compound	case	method	remark	Bader charge of the reacting Ru atom at the transition state [e]	Bader charge of the reacting Hf atom at the transition state [e]	Bader charge of the reacting Cl atom at the transition state [e]
Ru(0001) (clean surface)	reaction HfCl4 → HfCl3* + Cl* at a full inhibitor layer of 1,2,4-triazole (bound by triazole → C2H3N3*; 3.8 per nm²), in-plane cell area 1.57 nm²	r2SCAN+rVV10	an unconfirmed saddle; the inhibitors move aside, over an unknown barrier	0.14	2.48	-0.58